r2SCAN+rVV10 run on orthorhombic ordered CsCd0.5Zn0.5Sb (Ibam) finished: Vzz(Zn) = -0.89 ×10²¹ V/m², quadrupole asymmetry parameter for zinc = 0.53, absolute value of the nuclear quadrupole coupling constant of zinc = 2.62 MHz, Zn NQR frequency ν_NQR (highest line) = 0.748 MHz, Vzz(Sb) = -6.67 ×10²¹ V/m², quadrupole asymmetry parameter for antimony = 0.27
r²SCAN run on cubic InAg4Ba (F-43m) finished: ratio of absorption cross-section to particle volume for a small sphere suspended in water at wavelengths of 400 to 700 nm = 22 μm²/μm³, ratio of absorption cross-section to particle volume for a small sphere suspended in water at wavelengths of 700 to 1350 nm = 5.4 μm²/μm³